Simulation summary

r²SCAN gives the hexagonal InSSc2 (10-11) surface (P63/mmc, No. 194) an E_surf of 1.0 J/m².
r2SCAN+U gives orthorhombic CsF6FeNi (Imma, No. 74) a theoretical density of 4.30 g/cc and a formation energy with respect to competing phases of -17 meV atom⁻¹.
r²SCAN predicts that K2ZnH4 (Pnma) has a K0 of 19 GPa.
r2SCAN+rVV10 predicts that Cd3SbCl3 (Pm) has a magnetization M of 0.0 μ_B/atom.
r2SCAN+rVV10 gives triclinic HMgNa3O8P2 (P-1, No. 2) a K0 of 83 GPa.
r²SCAN gives orthorhombic C4FeTb2 (Ibam, No. 72) a theoretical density of 7.70 g/cc, a formation energy with respect to competing phases of 2 meV atom⁻¹ and a density of states at the Fermi level of 0.04 per eV per atom.
HSE06, with r2SCAN's spin-orbit correction predicts that rhombohedral MgSb2Se4 (R-3m, No. 166) has a computed photodiode band gap of 0.66 eV.
Meep, on r2SCAN gives Pd2ZrIn (Fm-3m) a wire-grid PER at 365 nm of 35.7 dB and a wire-grid transmittance T at λ = 365 nm of 63 %.